DFT results

Task: estimate the G₀W₀@r2SCAN (with r2SCAN's spin-orbit coupling added) result for Na2SnBrCl3 (Imm2).
Answer: calculated Eg^dir (G0W0+SOC) 2.94 eV and calculated direct QP gap minus fundamental QP gap (G_0W_0, SOC included) 0.00 eV

Q: What does r2SCAN+U give for the (111) face of bismuth molybdenum oxide Bi2MoO6 (Pca2_1)?
A: The γ_surf is 0.58 J m⁻².

Q: What does r2SCAN+rVV10 give for In2 K1 Se3 Te1 Tl1 (C2/c)?
A: The V/N is 32.5 Å3/atom.

Task: estimate the r2SCAN meta-GGA result for YMg9 (R-3m).
Answer: highest Γ-point phonon frequency without LO–TO splitting 263 cm^-1, lowest optical phonon frequency 38 cm^-1 and frequency of Y vibrating in phase with its periodic images 72 cm^-1

Q: What does r2SCAN meta-GGA give for the mercury chloride HgCl2 (Pnnm)?
A: The total magnetic moment per atom is 0.00 μ_B/atom.

Q: What does r2SCAN meta-GGA give for the (001) face of As2 Be3 Se2 Si1 (P-4m2)?
A: The γ_surf is 0.89 J m⁻².

Q: What does r2SCAN meta-GGA give for marcasite LiO2?
A: The ρ_calc is 2.40 g cm⁻³, the signed distance to the hull of all other phases (positive above) is 42 meV/atom and the E_coh is 3.39 eV/atom.

Q: What does r2SCAN meta-GGA give for the calcium yttrium aluminum silicide CaYAlSi2 (Pnma)?
A: The r2SCAN square-wire resistivity ρ (w = 8 nm, T = 300 K) is 53.1 μΩ cm.

Measurements on CaSiN2 (Pbca) find an optical gap of 4.16 eV (orthorhombic, approximate value, diffuse reflection spectrum).
Q: What does HSE06 hybrid DFT give for α-CaSiN2?
A: The calculated Eg (direct) is 4.86 eV.

Task: estimate the r2SCAN meta-GGA result for the (310) face of B6 Mg4 O13 (I-43m) (remark: may be polar).
Answer: γ_surf 1.68 J m⁻²

Task: estimate the r2SCAN+rVV10 result for the (101) surface of CTe2 (Cmce).
Answer: γ_surf 0.16 J m⁻²

Experimentally, Hf3N4 (I-43d) has a density of 13.06 g/cm³ (cubic (c-Hf3N4)).
Task: estimate the r2SCAN meta-GGA result for cubic Hf3N4.
Answer: ρ_calc 13.09 g cm⁻³, signed distance to the hull of all other phases (positive above) 79 meV/atom and E_coh 7.30 eV/atom

Q: What does DFT (PBEsol) give for the Fe-Co-Al compound Fe2CoAl (F-43m)?
A: The minimum eigenvalue of the electron-phonon resistivity tensor ρe-ph at 300 K is 12.35 μΩ cm, the mean spin polarisation of the phonon-limited current is 64 %, the magnitude of the mean phonon-limited current spin polarization is 64 % and the maximum spin polarization of the phonon-limited current over all directions is 64 %.

Q: What does r2SCAN+U give for Cr2 O16 Rb1 Tl1 V6 (P1) (temperature: 300)?
A: The 4-phonon to total scattering rate ratio τ_4ph⁻¹/τ_tot⁻¹ for heat-carrying modes (phonon BTE, r2SCAN+U, 300 K) is 7.9 % and the thermal-conductivity-weighted median phonon mean free path Λ50 at 300 K (Boltzmann transport, r2SCAN with Hubbard U) is 4.4 nm.

Q: What does DFT (PBEsol) give for the (213) face of magnesium copper silicide MgCu2Si2 (I4/mmm)?
A: The γ_surf is 1.22 J m⁻².

Q: What does r2SCAN, for the best-conducting or the mean polarisation give for the Ti-Mo-Re compound TiMoRe2 (Fm-3m) (remark: above a zero of ε1 at 0.62 eV that is too damped to count)?
A: The energy ħω_pl of the lowest plasma resonance (highest-conductivity or mean polarisation) is 13.12 eV.

Q: What does r2SCAN+rVV10 give for the (01-1) face of mercury indium telluride HgIn6Te4 (P-1)?
A: The γ_surf is 0.41 J m⁻².

When PdS2 (phase not stated) is measured, the density is 4.92 g/cm³ (phase prepared at 63 kbar, 1450 C, pycnometry).
Task: estimate the r2SCAN meta-GGA result for PdS2 (Pnnm).
Answer: ρ_calc 5.31 g cm⁻³, signed distance to the hull of all other phases (positive above) 87 meV/atom, E_coh 3.59 eV/atom and density of states at the Fermi energy 0.48 per eV per atom

Task: estimate the r2SCAN+rVV10 result for Al1 H2 I3 S1 (P2_1).
Answer: B0 8 GPa

Q: What does vdW-DF-cx give for the zirconium aluminum carbide Zr2Al4C5 (R-3m)?
A: The calculated E_gap is 0.00 eV.

Q: What does DFT (PBEsol) give for the holmium vanadium boride HoVB4 (P6/mmm)?
A: The ΔEf is -0.76 eV/atom.

Q: What does r2SCAN meta-GGA give for the Zr-Ti-Mo compound Zr2Ti2Mo (R-3m)?
A: The ΔEf is -0.01 eV/atom.

Task: estimate the DFT-LDA result for CoScTe (F-43m) (compare: mixture).
Answer: V0 (LDA) 17.25 Å3/atom and LDA formation energy -0.929 eV/atom

Q: What does strained cells' levels (r2SCAN, without spin-orbit coupling) give for As2SeS2 (P21/c)?
A: The CBM deformation potential E_def is 1.4 eV.

Q: What does r2SCAN meta-GGA give for the (100) face of Pt4 Sb3 Sc4 Te1 (P-43m)?
A: The γ_surf is 1.15 J m⁻².

Q: What does r2SCAN+U give for the aluminum tungsten oxide AlWO4 (Pmn2_1)?
A: The B0 is 137 GPa.

Task: estimate the r2SCAN's bands fitted to HSE06's (with spin-orbit coupling) result for Ga4 Ge3 O24 Pb1 Sb4 (Pmm2) (temperature: 300, bands: hse06, carriers: electrons, doping: 19).
Answer: HSE06+SOC band gap of the bands used 2.79 eV

Measurements on CaSnO3 (Pnma) find a density of 5.572 g/cm³ (perovskite type, X-ray cell volume).
Q: What does r2SCAN meta-GGA give for the calcium tin oxide CaSnO3 (Pnma)?
A: The ρ_calc is 5.55 g cm⁻³, the signed distance to the hull of all other phases (positive above) is -24 meV/atom and the E_coh is 5.27 eV/atom.

Measurements on Ti2O3 (β, R-3c) find a formation enthalpy of -1520.9 kJ/mol (298 K).
Q: What does r2SCAN+U give for Ti2O3 (P21/c)?
A: The ΔEf is -3.15 eV/atom.

Task: estimate the r2SCAN meta-GGA result for Ba4SrO4 (I4/m).
Answer: ΔEf -2.40 eV/atom

Task: estimate the isotropic Eliashberg theory in r2SCAN result for the titanium niobium nitride Ti3NbN4 (P-3m1).
Answer: Tc (isotropic Migdal–Eliashberg) 4.0 K

Q: What does HSE06 with spin-orbit coupling where it matters, averaged at 300 K, over all directions give for Cd2 S1 Te1 (R3m) (carriers: both)?
A: The average hole effective mass (HSE06) is 0.31 m₀.